1. Li4WO5 (P-1): DFT (r2SCAN) elastic stiffness C44 60.5 GPa, elastic stiffness C55 67.4 GPa, elastic stiffness C66 55.8 GPa, elastic stiffness C14 1.7 GPa, elastic stiffness C15 5.1 GPa, elastic stiffness C16 -3.5 GPa
2. Cs₂O₂ (#71): r2SCAN+rVV10 elastic stiffness C11 40.0 GPa, elastic stiffness C12 19.8 GPa, elastic stiffness C13 19.1 GPa, elastic stiffness C22 49.2 GPa, elastic stiffness C23 15.2 GPa, elastic stiffness C33 64.0 GPa
3. La2ZrZn (P4mm): DFT (r2SCAN) elastic stiffness C11 70.1 GPa, elastic stiffness C12 12.3 GPa, elastic stiffness C13 23.3 GPa, elastic stiffness C33 49.9 GPa, elastic stiffness C44 34.2 GPa, elastic stiffness C66 36.6 GPa
4. Hf2In2C (R-3m): DFT (r2SCAN) elastic stiffness C11 221 GPa, elastic stiffness C12 54.9 GPa, elastic stiffness C13 48.2 GPa, elastic stiffness C33 259 GPa, elastic stiffness C44 34.8 GPa, elastic stiffness C14 12.8 GPa
5. double perovskite IrMgO₆Sm₂: DFT (r2SCAN) elastic stiffness C46 -4.1 GPa
6. NiZr₄ (#2): DFT (r2SCAN) elastic stiffness C11 145 GPa, elastic stiffness C12 94.2 GPa, elastic stiffness C13 97.5 GPa, elastic stiffness C22 132 GPa, elastic stiffness C23 60.9 GPa, elastic stiffness C33 156 GPa
7. Ga₁₂NiPr₂ (#125): DFT (r2SCAN) elastic stiffness C11 135 GPa, elastic stiffness C12 40.8 GPa, elastic stiffness C13 48.4 GPa, elastic stiffness C33 174 GPa, elastic stiffness C44 58.7 GPa, elastic stiffness C66 46.3 GPa
8. Ge₂Pd₃Sr₂ (#12): DFT (r2SCAN) elastic stiffness C44 26.1 GPa, elastic stiffness C55 26.6 GPa, elastic stiffness C66 15.8 GPa, elastic stiffness C15 -10.8 GPa, elastic stiffness C25 -6.3 GPa, elastic stiffness C35 15.6 GPa
9. C14H38N4NiO10 (P-1): r2SCAN+rVV10 elastic stiffness C11 33.3 GPa, elastic stiffness C12 14.2 GPa, elastic stiffness C13 11.7 GPa, elastic stiffness C22 39.1 GPa, elastic stiffness C23 17.5 GPa, elastic stiffness C33 23.7 GPa
10. Dy3Tl5 (Cmcm): DFT (r2SCAN) elastic stiffness C44 18.9 GPa, elastic stiffness C55 21.4 GPa, elastic stiffness C66 33.1 GPa
11. CrSe₂ (#160): r2SCAN+rVV10 elastic stiffness C11 123 GPa, elastic stiffness C12 36.5 GPa, elastic stiffness C13 12.9 GPa, elastic stiffness C33 37.3 GPa, elastic stiffness C44 10.7 GPa, elastic stiffness C14 2.9 GPa
12. AgGaIn₄Se₈ (#111): r2SCAN+rVV10 elastic stiffness C11 50.6 GPa, elastic stiffness C12 31.7 GPa, elastic stiffness C13 25.9 GPa, elastic stiffness C33 41.3 GPa, elastic stiffness C44 18.8 GPa, elastic stiffness C66 26.7 GPa
13. STe₂Ti₂ (#11): DFT (r2SCAN) elastic stiffness C46 1.2 GPa
14. purpurite (MnO₄P): r2SCAN+U (remark: elastically unstable) elastic stiffness C44 -42.3 GPa, elastic stiffness C55 63.3 GPa, elastic stiffness C66 18.0 GPa
15. As₃Ni₂Pd₄ (#38): DFT (r2SCAN) elastic stiffness C44 36.8 GPa, elastic stiffness C55 7.2 GPa, elastic stiffness C66 31.0 GPa
16. RuSi (P21/c): DFT (r2SCAN) elastic stiffness C46 -7.2 GPa
17. GdKNaO₅Ta (#129): DFT (r2SCAN) elastic stiffness C11 203 GPa, elastic stiffness C12 39.9 GPa, elastic stiffness C13 48.8 GPa, elastic stiffness C33 120 GPa, elastic stiffness C44 32.2 GPa, elastic stiffness C66 33.8 GPa
18. ScSrTe₄Y (#10): r2SCAN+rVV10 elastic stiffness C11 79.7 GPa, elastic stiffness C12 19.9 GPa, elastic stiffness C13 23.8 GPa, elastic stiffness C22 73.6 GPa, elastic stiffness C23 19.2 GPa, elastic stiffness C33 51.9 GPa
19. S₂Sc₅Se₅ (#12): DFT (r2SCAN) elastic stiffness C11 137 GPa, elastic stiffness C12 51.6 GPa, elastic stiffness C13 50.1 GPa, elastic stiffness C22 151 GPa, elastic stiffness C23 42.5 GPa, elastic stiffness C33 141 GPa
20. MgPtYZn (#216): DFT (r2SCAN) elastic stiffness C11 122 GPa, elastic stiffness C12 76.7 GPa, elastic stiffness C44 32.7 GPa
21. C₁₃H₁₄ClN₅ (#2): r2SCAN+rVV10 elastic stiffness C44 10.2 GPa, elastic stiffness C55 6.6 GPa, elastic stiffness C66 4.1 GPa, elastic stiffness C14 -0.8 GPa, elastic stiffness C15 -4.6 GPa, elastic stiffness C16 0.9 GPa
22. LaPtSn₂ (#11): DFT (r2SCAN) elastic stiffness C44 42.0 GPa, elastic stiffness C55 34.3 GPa, elastic stiffness C66 38.7 GPa, elastic stiffness C15 -3.7 GPa, elastic stiffness C25 2.7 GPa, elastic stiffness C35 -8.4 GPa
23. C26H46Si2 (P-1): r2SCAN+rVV10 elastic stiffness C45 -0.7 GPa, elastic stiffness C46 -0.2 GPa, elastic stiffness C56 -1.3 GPa
24. MnZr₈ (#139): DFT (r2SCAN) elastic stiffness C11 143 GPa, elastic stiffness C12 43.6 GPa, elastic stiffness C13 75.6 GPa, elastic stiffness C33 105 GPa, elastic stiffness C44 52.4 GPa, elastic stiffness C66 12.2 GPa
25. CuAlTeSe (I212121): DFT (r2SCAN) elastic stiffness C44 38.7 GPa, elastic stiffness C55 39.2 GPa, elastic stiffness C66 39.0 GPa
26. Au₂Ba₈Ir (#12): DFT (r2SCAN) elastic stiffness C46 0.4 GPa
27. Ta3AsP6O24 (R3): DFT (r2SCAN) elastic stiffness C15 1.9 GPa
28. AgAl₃Zn₆ (#164): DFT (r2SCAN) elastic stiffness C11 122 GPa, elastic stiffness C12 64.1 GPa, elastic stiffness C13 82.7 GPa, elastic stiffness C33 128 GPa, elastic stiffness C44 50.2 GPa, elastic stiffness C14 -19.2 GPa
29. NiRhScSi₃ (#139): DFT (r2SCAN) elastic stiffness C11 276 GPa, elastic stiffness C12 76.0 GPa, elastic stiffness C13 108 GPa, elastic stiffness C33 313 GPa, elastic stiffness C44 83.9 GPa, elastic stiffness C66 95.9 GPa
30. La2IrGe (P21/m): DFT (r2SCAN) elastic stiffness C11 86.3 GPa, elastic stiffness C12 62.0 GPa, elastic stiffness C13 49.4 GPa, elastic stiffness C22 111 GPa, elastic stiffness C23 76.0 GPa, elastic stiffness C33 101 GPa
31. CaY2Co4Ga2 (C2/m): DFT (r2SCAN) elastic stiffness C44 57.1 GPa, elastic stiffness C55 20.0 GPa, elastic stiffness C66 25.5 GPa, elastic stiffness C15 -9.2 GPa, elastic stiffness C25 7.4 GPa, elastic stiffness C35 14.9 GPa
32. NiO₂₄P₆W₃ (#1): r2SCAN+U elastic stiffness C45 4.8 GPa, elastic stiffness C46 5.3 GPa, elastic stiffness C56 10.7 GPa